Calculated properties

compound  case  functional  remark  result
gas-phase reaction ZrCp2Me2 → ZrCpMe2 + Cp  -  r2SCAN-D4//PBE0-D3(BJ)  not checked against measurements  DH_298 (bond dissociation enthalpy) 407.8 kJ mol⁻¹
gas-phase reaction GeMe3(nPr) → GeMe3 + nPr  -  ωB97M(2)//PBE0-D3(BJ)  -  DH_298 (bond dissociation enthalpy) 331.2 kJ mol⁻¹
the gas-phase reaction TaCl4(NHiPr) → TaCl4 + NHiPr  -  ωB97M-V//PBE0-D3(BJ)  not checked against measurements  DH_298 (bond dissociation enthalpy) 328.5 kJ mol⁻¹; reaction free energy at 298 K and 1 bar 271 kJ mol⁻¹; reaction free energy at 500 K and 1 bar 231 kJ mol⁻¹; reaction free energy at 700 K and 1 bar 191 kJ mol⁻¹
gas-phase reaction Ga(tBu)Cl2 → GaCl2 + tBu  -  r2SCAN-D4//PBE0-D3(BJ)  not checked against measurements  DH_298 (bond dissociation enthalpy) 242.3 kJ mol⁻¹
gas-phase reaction Ba(Me-amd)2 → Ba(Me-amd) + Me-amd  Me-amd: N,N'-dimethylacetamidinato  CCSD(T)//PBE0-D3(BJ)  not checked against measurements; the program warned about an electronic state  DH_298 (bond dissociation enthalpy) 392.0 kJ mol⁻¹
gas-phase reaction MnBr(CO)5 → Mn(CO)5 + Br  -  r2SCAN-D4//PBE0-D3(BJ)  -  DH_298 (bond dissociation enthalpy) 255.6 kJ mol⁻¹
the gas-phase reaction ZrHCl3 → ZrHCl2 + Cl  -  ωB97M(2)//PBE0-D3(BJ)  not checked against measurements  DH_298 (bond dissociation enthalpy) 494.0 kJ mol⁻¹
gas-phase reaction SnMe3(NHtBu) → SnMe3 + NHtBu  -  ωB97M-V//PBE0-D3(BJ)  not checked against measurements  DH_298 (bond dissociation enthalpy) 299.8 kJ mol⁻¹; reaction free energy at 298 K and 1 bar 244 kJ mol⁻¹; reaction free energy at 500 K and 1 bar 204 kJ mol⁻¹; reaction free energy at 700 K and 1 bar 165 kJ mol⁻¹